Ga4GeO8(001) [C2/m]/Ho2O2Se(01-11) [P-3m1] interface by r²SCAN+rVV10 -> work of separation per unit area 1.18 J/m2, shortest nearest-neighbor distance across the interface 1.85 Å, interface dipole potential step ΔV 0.682 eV
Hf2Tm2O7/GaN interface by r²SCAN with hybrid band edges (remark: a learned potential made the glass; 4f levels left out) -> valence-band offset ΔE_v (hole barrier) 1.29 eV
Cu (321) in Im-3m, No. 229 by r2SCAN -> work function φ 4.6 eV [measured: Cu (Fm-3m): work function = 4.65 eV (clean metal electrode)]
GaS(0001) [P63/mmc]/InSiTe3(0001) [P-31m] interface by r²SCAN+rVV10 -> work of separation per unit area 0.213 J/m2, shortest nearest-neighbor distance across the interface 3.70 Å, interface dipole potential step ΔV -0.00940 eV
AlGaAs2(100) [P-4m2] [zincblende (110)]/Ca3BiN(110) [Pm-3m] by r²SCAN+rVV10 with HSE06 band edges -> valence band offset (AlGaAs2 relative to Ca3BiN) -1.67 eV, conduction band offset (AlGaAs2 relative to Ca3BiN) -0.631 eV
PtCoO2(01-12) [R-3m]/BaB2Se6(001) [Cmce] interface by r²SCAN+rVV10 (remark: this method failed a lab check: work of separation) -> work of separation per unit area 0.777 J/m2
ZrSe3(101) [P21/m]/InS(100) [Pnnm] by r²SCAN+rVV10 with HSE06 band edges -> valence band offset (ZrSe3 relative to InS) 0.991 eV, conduction band offset (ZrSe3 relative to InS) 0.0500 eV
Rh(100) [Fm-3m]/LiF(100) [Fm-3m] interface by r²SCAN+rVV10 with HSE06 band edges (remark: this method failed a lab check: a barrier's change between two metals on one substrate) -> electron injection barrier 5.81 eV, hole injection barrier 6.03 eV
single-layer phosphorene/Cu(111) interface by r²SCAN+rVV10 with HSE06 band edges (remark: this method failed a lab check: a barrier's change between two contacts, against spectra) -> electron injection barrier 0.443 eV, hole injection barrier 1.07 eV
TaTe2(20-1) [C2/m]/Ru(10-11) [P63/mmc] interface by r²SCAN+rVV10 -> work of separation per unit area 1.90 J/m2, shortest nearest-neighbor distance across the interface 2.56 Å, Φ(TaTe2) − Φ(Ru) -0.0710 eV
Pd(100) [Fm-3m]/Ba2ZrS4(001) [I4/mmm] interface by r²SCAN+rVV10 (remark: this method failed a lab check: work of separation) -> work of separation per unit area 1.69 J/m2
YSe(100) [Fm-3m]/AlSb(100) [F-43m] interface by r²SCAN+rVV10 (remark: this method failed a lab check: work of separation) -> work of separation per unit area 0.994 J/m2
GaSe(0001) [P63/mmc]/Si(110) [Fd-3m] interface, fit 4 by r²SCAN+rVV10 -> work of separation per unit area 0.208 J/m2, shortest nearest-neighbor distance across the interface 3.36 Å, interface dipole potential step ΔV -0.286 eV
Zn0.1875Cd0.8125Se/Cd0.8125Mg0.1875S0.5Se0.5 on InP(001) by HSE06+SOC -> conduction band offset (Cd0.8125Mg0.1875S0.5Se0.5 relative to Zn0.1875Cd0.8125Se) 0.173 eV, valence band offset (Zn0.1875Cd0.8125Se relative to Cd0.8125Mg0.1875S0.5Se0.5) 0.390 eV, computed band gap E_g of Zn0.1875Cd0.8125Se 1.46 eV, computed band gap E_g of Cd0.8125Mg0.1875S0.5Se0.5 2.02 eV
amorphous Al0.9B0.1O1.5 on GaN by r²SCAN with hybrid band edges (remark: a learned potential made the glass) -> valence-band offset ΔE_v (hole barrier) 1.57 eV
HfTe3(001) [P21/m]/La(0001) [P63/mmc] interface by r²SCAN+rVV10 -> work of separation per unit area 2.09 J/m2, shortest nearest-neighbor distance across the interface 3.21 Å, Φ(HfTe3) − Φ(La) 1.48 eV